1. In$_{4}$GaAl$_{2}$P$_{7}$ [No. 160], at 0.5 GPa: DFT (PBEsol) volume 23 A^3/atom
2. ZrPtGe$_{2}$Si$_{2}$ [No. 5]: DFT (PBEsol) enthalpy of formation -0.3 eV atom⁻¹
3. NaNbS$_{3}$ [No. 161]: MACE-MPA-0+D3(BJ) (machine-learned potential) (remark: without LO-TO splitting) highest-frequency Γ mode without LO–TO splitting 445 1/cm
4. HfTiCl$_{8}$ [No. 3]: PBE+D3(BJ) lattice constant a 6.050 Å, b 7.315 Å, length of lattice vector c 6.218 Å, mass density 3.236 g/cm³, mean nearest-neighbor separation 2.317 Å, interaxial angle β in the conventional cell 108.0 deg
5. TaPtNi$_{2}$Si$_{4}$ [No. 6]: DFT (PBEsol) mass density 9.400 g/cm³, mean nearest-neighbor separation 2.336 Å, lattice constant a 5.357 Å, b 2.933 Å, length of lattice vector c 6.837 Å, interaxial angle β in the conventional cell 95.03 deg
6. SnSO4 [Pnma], at 3 GPa: HSE06@PBE theoretical minimum vertical band gap 5.116 eV
7. Nb$_{2}$CN [No. 156], +2.4% uniaxial strain along [1-100]: optB88-vdW theoretical electronic band gap 0.0 eV
8. RuCoNi [No. 107]: MACE-MPA-0 (machine-learned potential) volume 12 A^3/atom